Simulation summary

We ran r2SCAN+rVV10 on Ni_In in ZnInAlO₄ (Imma, #74) (1 in 4) and found that its total magnetic moment per cell is 1 μB and its largest atomic spin magnetic moment is 0.839 μB. When Zn substituting for Mn (site 1 of 2) in Mn3O4 (I41/amd) (16.7% Zn) is calculated with PBEsol (remark: not the ground state), the total magnetic moment per cell is 20.98 μB and the largest atomic spin magnetic moment is 4.229 μB. We ran LDA on v_Mo[0] (next to 6 S) in Mo₂S₂SeTe (P3m1, #156) (24-atom cell) and found that its total magnetic moment per cell is 0.000 μB and its largest atomic spin magnetic moment is 0.000 μB. When La_Nb[0] (site 1 of 2) in LaYNb₂O₈ (C2, #5) (24-atom cell) is calculated with WC, the total magnetic moment per cell is 2 μB and the largest atomic spin magnetic moment is 0.366 μB. We ran r2SCAN on P_S (site 2 of 5) in a sheet of Hf₂Zr₃S₁₀ (1 in 20) (remark: doubtful) and found that its total magnetic moment per cell is 0.333 μB and its largest atomic spin magnetic moment is 0.069 μB. When Zn_In in InAlN₂ (R3m, #160) (1 in 7) is calculated with r2SCAN (remark: doubtful: the moment doesn't fit the electron count, so bands are partly filled on this k-mesh), the total magnetic moment per cell is 0.777 μB and the largest atomic spin magnetic moment is 0.117 μB. When Co_V[0] in CoV₂O₆ (C2/m, #12) (27-atom cell) is calculated with PBEsol, the total magnetic moment per cell is 11 μB and the largest atomic spin magnetic moment is 2.350 μB. When Ge_P (next to 4 In) in AlIn₂Ga₂P₅ (I4̄m2, #119) (1 in 25) is calculated with r2SCAN (remark: doubtful), the total magnetic moment per cell is 0.500 μB and the largest atomic spin magnetic moment is 0.070 μB. We ran PBEsol on Mn substituting for Al (site 2 of 2) in InGa3Al2N6 (P3m1) (1 in 6) and found that its total magnetic moment per cell is 3.999 μB and its largest atomic spin magnetic moment is 3.453 μB. We ran r2SCAN on S_Cl in PbFCl-type LaOCl (1 in 16) and found that its total magnetic moment per cell is 1 μB. We ran PBEsol on Ba substituting for La in NaLaScNbO6 (C2/m) (1 in 4) and found that its total magnetic moment per cell is 0.991 μB and its largest atomic spin magnetic moment is 0.150 μB. When In_As[0] (site 2 of 2) in In₅NP₂As₂ (Cm, #8) (30-atom cell) is calculated with r2SCAN (remark: doubtful), the total magnetic moment per cell is 0.444 μB and the largest atomic spin magnetic moment is 0.043 μB. We ran PBE on Hf substituting for Y (site 3 of 3) in Y3ScO6 (R3) (1 in 9) (remark: doubtful) and found that its total magnetic moment per cell is 1 μB. When P_Cr[0] in CrPS₄ (C2/m, #12) (36-atom cell) is calculated with rVV10, the total magnetic moment per cell is 15 μB and the largest atomic spin magnetic moment is 2.598 μB. We ran PBEsol on v_Si[0] (site 1 of 2) in SiO₂ (P2₁, #4) (36-atom cell) and found that its total magnetic moment per cell is 4 μB and its largest atomic spin magnetic moment is 0.726 μB. When Zr substituting for In in ScInN2 (R-3m) (under +1.6% of biaxial strain in the (0001) plane ({111} on the underlying cubic axes), 1 in 7) is calculated with r2SCAN (remark: doubtful), the total magnetic moment per cell is 0.001 μB and the largest atomic spin magnetic moment is 0.000 μB. When Li_Sn[0] (site 1 of 2) in LiSbSn₂O₆ (R3, #146) (30-atom cell) is calculated with r2SCAN (remark: doubtful), the total magnetic moment per cell is 0.125 μB and the largest atomic spin magnetic moment is 0.036 μB. When S_F in wurtzite LiF (P6₃mc, #186) (1 in 18) is calculated with LDA, the total magnetic moment per cell is 1 μB and the largest atomic spin magnetic moment is 0.766 μB. When N substituting for O (site 3 of 4) in HfSn3O8 (P2/m) (12.5% N) is calculated with PBE, the total magnetic moment per cell is 1 μB and the largest atomic spin magnetic moment is 0.709 μB. We ran PBEsol on Liᵢ[0] in ZrPtSi (F4̄3m, #216) (24-atom cell) (remark: doubtful) and found that its total magnetic moment per cell is 0.335 μB and its largest atomic spin magnetic moment is 0.015 μB. We ran PBE+D3(BJ) on v_P[0] (next to 3 Al and 1 Ga) in GaAlP₂ (R3m, #160) (28-atom cell) and found that its total magnetic moment per cell is 0.999 μB and its largest atomic spin magnetic moment is 0.382 μB. When v_Mg[0] in β-MgCl₂ (under +1% of biaxial strain in the (0001) plane, 27-atom cell) is calculated with rVV10, the total magnetic moment per cell is 2 μB and the largest atomic spin magnetic moment is 0.217 μB. When S_Br in CdI2-type MgBr₂ (under -0.5% of biaxial strain in the (0001) plane, 1 in 18) is calculated with vdW-DF-cx, the total magnetic moment per cell is 1 μB and the largest atomic spin magnetic moment is 0.719 μB. We ran r2SCAN on v_Ga[0] (site 1 of 4) in InGa₂As₃ (P3m1, #156) (36-atom cell) (remark: doubtful: the moment doesn't fit the electron count, so bands are partly filled on this k-mesh) and found that its total magnetic moment per cell is 2.198 μB and its largest atomic spin magnetic moment is 0.287 μB.